With PBE0, we obtain for α-Ti₂O₃ (remark: in its own antiferromagnetic order) a magnetic moment of 0.00 μ_B/atom.
Calculations on B2 HfCo (Pm-3m) with DFT (PBE) (remark: in its own antiferromagnetic order) yield a magnetic moment of 0.00 μ_B/atom.